First-principles data

According to r2SCAN, the nickel vacancy (V_Ni) in orthorhombic Ni5Al3 [No. 65] (in the setting with a < b) (remark: not checked against measurements) has an activation volume for migration along the a axis of 2.2 Å3, an attempt frequency for hops along the a axis (Vineyard theory) of 12 THz and a magnitude of the imaginary frequency at the saddle point for migration along a of 4.0 THz.

At the r2SCAN+rVV10 with PBEsol's Born charges and ε∞ level, Ca3Zr2O7 (Ruddlesden-Popper) (stress-free, space group Cmc21, the ideal Ruddlesden-Popper cell's axes a ≤ b, single domain at 0 K and fixed strain) (remark: not checked against measurements) shows a b-axis large-signal dielectric constant κ for a ±1 MV/cm field swing of 25.2, a ΔPb at 1 MV/cm (stiffer polarity) of 2.12 μC/cm², an ESD at 1 MV/cm along b (stiffer bias polarity) of 1.05 J/cm³, an electric-field-induced polarisation under 1 MV/cm in the more polarisable sense of the b axis of 2.17 μC/cm² and an energy storage density at 1 MV/cm along b, in the softer direction of 1.09 J/cm³.

According to r2SCAN, an O atom (neighbours Ga at 1.83 Å (which has 3 O), In at 2.14 Å (5 O), In at 2.21 Å (6 O); 2.89 Å from the defect) at an O vacancy (charge +1; the missing O was bonded to 3 Ga; nearest metals Ga at 1.9 Å, Ga at 2.1 Å, Ga at 2.3 Å, Ga at 3.3 Å and In at 3.4 Å) in indium gallium oxide (amorphous, 1 In per 1 Ga) (remark: a learned potential made the glass; the structure isn't a minimum in HSE06; it may ionize in a larger cell; this form is never the stable one in HSE06) has a s contribution to the local spin moment in the PAW sphere of 0.005 electrons and an atomic p spin population (PAW sphere) of 0.040 electrons.

At the r2SCAN+rVV10//PBE0-D3(BJ) level, the gas-phase reaction Al(EtCp)(CH3)2 → Al(cyclo[C(CH2CH2)CHCHCHCH])(CH3) + CH4 (remark: the same calculation in ωB97M-V missed its lab check on main-group barriers) shows an enthalpy barrier at 298 K for one step of 186.4 kJ/mol.

According to detailed balance with unit sticking on r2SCAN+rVV10//rev-vdW-DF2, c-[CH2CH2CH2CH2CHCH] adsorbed on Al3Ti(110) with Al termination (remark: the same calculation in rev-vdW-DF2 missed its lab check on binding energies) has a desorption rate constant at 200 °C, log10(k/s⁻¹) of 10.3, a desorption rate constant at 300 °C, log10(k/s⁻¹) of 11.3 and a desorption rate constant at 400 °C, log10(k/s⁻¹) of 11.9.

According to r2SCAN+rVV10 on r2SCAN geometries, an extra Ru atom in amorphous Al3O3N (Fermi level at mid-gap) (remark: not checked against measurements; a learned potential made the glass) has a preferred charge state of 1 e.

According to scalar-relativistic PBE0, the Cr + Bi system (two neutral atoms in free space) (zero of energy at infinitely separated atoms, lowest electronic state obtained) (remark: not checked against measurements) has a two-body interaction energy at 0.7 Å separation of 799.6 eV, a two-body interaction energy at 0.8 Å separation of 480.8 eV, a two-body interaction energy at 0.9 Å separation of 304.4 eV and a two-body interaction energy at 1 Å separation of 199.8 eV.

According to PBE0-D3(BJ)//ωB97X-D3(BJ), the gas-phase reaction e + SiF2(OH) → SiF(OH) + F⁺ + 2e (remark: not checked against measurements) has a minimum energy thermochemically required for the reaction at 0 K of 21.95 eV.

According to r2SCAN+rVV10, C2H6 adsorbed on Ge(100)-(2×1), with one Cl on each dimer atom (coverage 0.78 per nm², intact) (remark: not checked against measurements) has a binding energy to the surface (negative if bound) of -0.17 eV.

According to HSE06-D3(BJ)//r2SCAN+rVV10 with a CCSD(T) cluster correction, the reaction SiH4(g) → SiH3* + H* (dissociative adsorption) at the two atoms of one dimer (bare Si and bare Si) on 2×1-reconstructed Si(001), otherwise H-terminated (2.36 nm² supercell) (remark: r2SCAN+rVV10 missed its lab check on barriers) has an Ea from the adsorbed state of 0.32 eV, a transition-state energy relative to the separated reactants of 0.08 eV, a reverse activation barrier Ea(rev) of 2.41 eV and an overall activation energy, largest rise from any state to a later one of 0.32 eV.

According to RPBE//r2SCAN+rVV10, the reaction O(surface) + 2 HCl(g) → 2 Cl(surface) + H2O(g) on initially bare NiO(100), after replacing 0.7 O per nm² by 2 Cl each (1.38 nm² supercell) (remark: not checked against measurements) has a mean ΔE_rxn from zero up to this coverage of -0.92 eV.

At the r2SCAN level, the (41-52) twin grain boundary in WC-structured MoP shows a minimum Mo–Mo separation of 2.64 Å, a shortest Mo-P contact of 2.35 Å and a minimum P–P separation of 2.19 Å.

According to transition-state theory on rev-vdW-DF2//r2SCAN+rVV10, the reaction O-H* + Ru(EtCp)(dmpd) → O-Ru(EtCp)* + Hdmpd (Ru(EtCp)(dmpd) = (2,4-dimethylpentadienyl)(ethylcyclopentadienyl)ruthenium) on OH-terminated amorphous Al2O3 (7.2 OH nm⁻²) (A = 1.11 nm², P = 10 Pa) (remark: this method missed its lab check on sticking probabilities; crowded by its periodic images; one patch of a glass that a learned potential made; the slab has a lower form) has a lg(r_net / s⁻¹) per site, competing pathways excluded, T = 150 °C of -5.7, a lg(r_net / s⁻¹) per site, competing pathways excluded, T = 250 °C of -5.1, a lg(r_net / s⁻¹) per site, competing pathways excluded, T = 350 °C of -4.7 and a lg(r_net / s⁻¹) per site, competing pathways excluded, T = 450 °C of -4.4.

According to PBEsol on rescaled r2SCAN geometries (VASP), Se on Ag's site at the coherent twin boundary on (111) in Ag [Fm-3m] (relative to its site in the bulk) (remark: not checked against measurements) has a segregation energy in a hexagonally stacked layer 0.0 Å from the fault centre of -0.044 eV and an E_seg (cubic stacking, 2.4 Å from the fault midplane) of -0.042 eV.

At the ωB97M-V//r2SCAN+rVV10 level, the reaction O-H* + MoO2Cl2 → O-MoO2Cl* + HCl at a full inhibitor layer of acetic acid (bound by AcOH + OH* → C2H3O2* + H2O; 4.5 per nm²), less one molecule per cell, on hydroxylated monoclinic ZrO2 (-111) surface with a bridging OH density of 4.5 nm⁻² (surface cell area 1.33 nm²) (remark: not checked against measurements) shows a transition-state energy relative to the separated reactants of -0.91 eV, an activation barrier relative to the adsorbed state of 1.33 eV, a shift of the transition-state energy by the inhibitor, inhibited less uninhibited surface, each at its best site of 1.24 eV and a ΔE_rxn (separated reactants → separated products) of -0.98 eV.

According to r2SCAN, an O atom (bonded to 3 In; 3.26 Å from the defect) at an O vacancy holding one H (charge +1; as H on metal; the missing O was bonded to 3 In and 1 Zn; nearest metals In at 2.0 Å, In at 2.2 Å, Zn at 2.3 Å, In at 2.4 Å and Zn at 3.2 Å) in amorphous In-Ga-Zn-O (In:Ga:Zn = 4:1:1) (remark: such values missed their lab check; a learned potential made the glass) has a ¹⁷O NMR quadrupolar coupling parameter C_Q of 6.19 MHz and an asymmetry ηQ of the quadrupole coupling tensor of 0.58.

According to ωB97X-D3(BJ), gaseous AlMe2(SiCl3)⁻ (doublet, anion of: dimethyl(trichlorosilyl)aluminium) has an energy of zero-point vibrations of 2.079 eV.

According to r2SCAN+rVV10, α-PbO2-type TiO2 with 1 Ca for Ti and 2 F for O in 16 formula units (lowest arrangement found, stress-free, space group C2) (remark: not checked against measurements; the α-PbO2-type cell's phonons weren't tested) has a shortest lattice parameter of 4.565 Å, a length of the intermediate cell axis of 4.943 Å, a max(a, b, c) of 5.525 Å, a V per formula unit of 31.16 Å3 and a Δr_max from ideal atomic positions of 0.31 Å.

According to r2SCAN+rVV10, CH3F on clean Ru(0001) (adsorbed without dissociation, 0.99/nm²) has a net Bader charge of the adsorbate of -0.03 e and a change in work function on adsorption (ΔΦ) of -0.70 eV.

At the r2SCAN+rVV10 level, an O atom (bonded to H and S, and to Ti of the surface) of intact adsorbed MeSO3H on bare TiN(100) (coverage 0.86 per nm²) (remark: at best metastable, as a reacted form is lower) shows a d(O–H) of 0.98 Å, a d(O–S) of 1.63 Å, a distance from adsorbate O to the bonded surface Ti atom of 2.40 Å and a Δz above the uppermost heavy atom of the adsorbate-free surface of 2.3 Å.

At the RPBE//rev-vdW-DF2 level, BN* dissociation to B* and N* on the Co/Si-terminated CoSi(100) surface (remark: the saddle has no imaginary mode on a rigid slab) shows a forward activation barrier from the adsorbed reactant of 1.83 eV.

At the scalar-relativistic CCSD(T) level, the Li + Cd system (two neutral atoms in free space) (zero of energy at infinitely separated atoms, lowest electronic state obtained) (remark: not checked against measurements) shows a two-body interaction energy at 0.8 Å separation of 76.69 eV, a two-body interaction energy at 0.9 Å separation of 49.24 eV, a two-body interaction energy at 1 Å separation of 32.18 eV, a two-body interaction energy at 1.1 Å separation of 21.60 eV, a two-body interaction energy at 1.2 Å separation of 14.93 eV and a two-body interaction energy at 1.3 Å separation of 10.58 eV.

According to ωB97M-V/SMD//B3LYP-D4, the aqueous oxidation of the Si-Si bond of Si(OH)3-SiH2BH3⁻ (a cluster model of boron-doped silicon) by peracetic acid (etchant conc. 1 M, single-step oxidation, 3 added explicit H₂O) (remark: this method missed its lab check) has a complexation free energy at 25 °C (reactant complex minus separated reactants) of 14.2 kJ/mol, a Gibbs energy of the transition state relative to the separated reactants (2 Si-O bonds form, Si-Si breaks, O-O breaks and 2 H transfers, 25 °C) of 97.0 kJ/mol and a Gibbs free energy of the product complex relative to the separated reactants at 25 °C of -543.1 kJ/mol.

At the HSE06 on r2SCAN+rVV10 geometries level, a slab model of the tetragonal HfO2 (001) surface (P42/nmc, free-standing, 3 cation layers) (indices defined for lattice constants 3.6, 3.6, 5.2 Å, nothing adsorbed, not allowed to lower its symmetry) (remark: this method missed its lab check; keeps its phase only while its symmetry is held; the k-mesh can miss a band edge) shows an ionisation energy I from bulk Ev (mean of top and bottom faces) of 8.80 eV.